Q: What does GGA-PBEsol give for tetragonal Ga₅P₄Sb [I4̄, #82] (remark: doubtful)?
A: The electron effective mass is 0.29 m₀.

Q: What does MVS give for tetragonal Li₃InAl₂S₆ [I4̄, #82]?
A: The electron effective mass is 0.53 m₀.

Task: estimate the GGA-PBEsol result for tetragonal CsLiHgS₂ [I4̄m2, #119].
Answer: electron effective mass 0.21 m₀

Task: estimate the HSE06+D3(BJ) result for monoclinic Sb₃AsS₂Se₄ [Cm, #8].
Answer: electron effective mass 0.51 m₀